| Formula | Symmetry | Case | Functional | Remark | Principal ¹³⁷Ba hyperfine value (smallest in size) [MHz] | Principal ¹³⁷Ba hyperfine value (middle in size) [MHz] | Principal ¹³⁷Ba hyperfine value (largest in size) [MHz] |
|---|---|---|---|---|---|---|---|
| monoclinic HfO2 | P21/c | Ba on Hf's site next to Zr on Hf's site, charge -1, spin 1/2, about C1 symmetry, nucleus: Ba with 8 O at 2.38 to 3.28 Å, part of the defect, 4.43 Å from the atom with the most spin | hybrid DFT (HSE06) | this charge is never the stable one; the isotropic part lacks core polarization | 59.8 | 60.2 | 145 |